{"compound": "elementary step CH₃CH₂I* → CH₂CH₂I* + H* on N(CH₃)₂-covered Mo(110) with 4.5 preadsorbed N(CH₃)₂ per nm²", "system": "1.12 nm² cell", "method": "harmonic transition-state theory on r²SCAN+rVV10//rev-vdW-DF2", "remark": "the same calculation in rev-vdW-DF2 missed its lab check on clean surfaces' barriers; the program warned about an electronic state; the layer rearranges into a higher form than its reference, and a lower one may exist; a lower path, on which other bonds change too, may exist; may be too fast, as any rise to the separated fragments isn't counted; a reactant or product has no intact minimum", "log10 k_fwd (s⁻¹) at 200 °C": 2.3, "log10 k_fwd (s⁻¹) at 300 °C": 4.0, "log10 k_fwd (s⁻¹) at 400 °C": 5.3}
{"compound": "the reaction CH2CH(O)CCH* → CHCCH(CH)O* + H* on Ir(100)", "method": "harmonic transition-state theory on rev-vdW-DF2", "remark": "this method missed its lab check on barriers", "log10 k_fwd (s⁻¹) at 200 °C": 10.0, "log10 k_fwd (s⁻¹) at 300 °C": 10.6, "log10 k_fwd (s⁻¹) at 400 °C": 11.0, "log10 of the reverse rate coefficient in s⁻¹ per surface site at 300 °C, for unit coverages of the reacting species": 7.3}
{"compound": "(CH₃)₃CNH₂* → CH₃C(CH₂)(CH₃)NH₂* + H* on ethylbenzene-precovered Ru(0001) (1.3 molecules/nm²)", "system": "1.59 nm² cell, PhEt: ethylbenzene", "method": "harmonic transition-state theory on optB88-vdW//rev-vdW-DF2", "remark": "the same calculation in rev-vdW-DF2 missed its lab check on clean surfaces' barriers; may be too fast, as any rise to the separated fragments isn't counted", "log10 k_fwd (s⁻¹) at 200 °C": 5.3, "log10 k_fwd (s⁻¹) at 300 °C": 6.5, "log10 k_fwd (s⁻¹) at 400 °C": 7.3}
{"compound": "reaction Ni(tmeda)Cl2* → NiCl2* + tmeda* on Al/Ni-terminated NiAl(110) precovered with 5.5 C2H5 per nm²", "system": "1.64 nm² cell, tmeda: tetramethylethylenediamine", "method": "harmonic transition-state theory on r²SCAN+rVV10//rev-vdW-DF2", "remark": "the same calculation in rev-vdW-DF2 missed its lab check on clean surfaces' barriers; the layer has a lower arrangement that the search missed; the search may have missed a lower arrangement of the layer; DFT didn't follow the whole path; may be too fast, as any rise to the separated fragments isn't counted; may be bound too weakly, as this method favours another spin", "log10 k_fwd (s⁻¹) at 200 °C": 5.8, "log10 k_fwd (s⁻¹) at 300 °C": 7.2, "log10 k_fwd (s⁻¹) at 400 °C": 8.1}
{"compound": "reaction Rh(CH2CHCHCH2)(Cp)* → Rh(cyclo[CCHCHCHCH])(CH2CHCHCH2)* + H* on Rh(111) precovered with 10.2 O per nm²", "system": "1.57 nm² cell", "method": "harmonic transition-state theory on rev-vdW-DF2", "remark": "this method missed its lab check on clean surfaces' barriers; an adsorbate's ring lies on the surface, and has nearly left its metal; only an estimate, as no saddle converged; may be too fast, as any rise to the separated fragments isn't counted", "log10 k_fwd (s⁻¹) at 200 °C": 6.1, "log10 k_fwd (s⁻¹) at 300 °C": 7.4, "log10 k_fwd (s⁻¹) at 400 °C": 8.3}
{"compound": "surface reaction Al(CH₃O)(CH₃)₂* → Al(CH₃)₂* + CH₃O* over Al-terminated D0_23-ZrAl₃(110)", "method": "harmonic transition-state theory on rev-vdW-DF2", "remark": "this method missed its lab check on barriers", "log10 k_fwd (s⁻¹) at 200 °C": 6.8, "log10 k_fwd (s⁻¹) at 300 °C": 7.9, "log10 k_fwd (s⁻¹) at 400 °C": 8.6, "log10 of the reverse rate coefficient in s⁻¹ per surface site at 300 °C, for unit coverages of the reacting species": 8.9, "log10 γ at 300 °C, γ = reaction probability per gas-surface collision": 0.0}
{"compound": "reaction Si3H8* → SiH3SiH2SiH2* + H* on Si-terminated tetragonal MoSi2(112) precovered with 3.6 (Cp) per nm²", "system": "1.65 nm² cell", "method": "harmonic transition-state theory on RPBE//rev-vdW-DF2", "remark": "the layer rearranges into a higher form than its reference, and a lower one may exist; the search may have missed a lower arrangement of the layer; the reactant is unbound in this method, so this means little", "log10 k_fwd (s⁻¹) at 200 °C": -5.7, "log10 k_fwd (s⁻¹) at 300 °C": -2.6, "log10 k_fwd (s⁻¹) at 400 °C": -0.5}
{"compound": "reaction of adsorbed H₂O with adsorbed O to form 2 adsorbed OH on the Hf/N-terminated (100) surface of HfN", "method": "harmonic transition-state theory on rev-vdW-DF2", "remark": "this method missed its lab check on barriers", "lg(kf/s⁻¹) at 200 °C, site-normalised, unit coverages": 9.7, "lg(kf/s⁻¹) at 300 °C, site-normalised, unit coverages": 10.1, "lg(kf/s⁻¹) at 400 °C, site-normalised, unit coverages": 10.5, "log10 of the reverse rate coefficient in s⁻¹ per surface site at 300 °C, for unit coverages of the reacting species": -4.3}
{"compound": "the reaction CNH* → CN* + H* on Al/Ru-terminated RuAl(110)", "method": "harmonic transition-state theory on r²SCAN+rVV10//rev-vdW-DF2", "remark": "the same calculation in rev-vdW-DF2 missed its lab check on barriers; the slab's lower magnetic state isn't used", "log10 k_fwd (s⁻¹) at 200 °C": 7.4, "log10 k_fwd (s⁻¹) at 300 °C": 8.3, "log10 k_fwd (s⁻¹) at 400 °C": 9.0, "log10 of the reverse rate coefficient in s⁻¹ per surface site at 300 °C, for unit coverages of the reacting species": 5.2}
{"compound": "loss of one Cl atom from adsorbed Al(CH₃)₂Cl₂ to the surface, forming Al(CH₃)₂Cl* and Cl*, on Al-terminated Ni₂Al₃(101̄1)", "method": "harmonic transition-state theory on r²SCAN+rVV10//rev-vdW-DF2", "remark": "the same calculation in rev-vdW-DF2 missed its lab check on barriers", "log10 k_fwd (s⁻¹) at 200 °C": 11.0, "log10 k_fwd (s⁻¹) at 300 °C": 11.2, "log10 k_fwd (s⁻¹) at 400 °C": 11.3, "log10 of the reverse rate coefficient in s⁻¹ per surface site at 300 °C, for unit coverages of the reacting species": 9.0}
{"compound": "surface reaction CHCCC(ads) → CCCC(ads) + H(ads) on ScSi(010) with mixed Sc/Si termination (c < a < b)", "method": "harmonic transition-state theory on r²SCAN+rVV10//rev-vdW-DF2", "remark": "the same calculation in rev-vdW-DF2 missed its lab check on barriers", "log10 k_fwd (s⁻¹) at 200 °C": 0.6, "log10 k_fwd (s⁻¹) at 300 °C": 2.8, "log10 k_fwd (s⁻¹) at 400 °C": 4.3, "log10 of the reverse rate coefficient in s⁻¹ per surface site at 300 °C, for unit coverages of the reacting species": 2.4}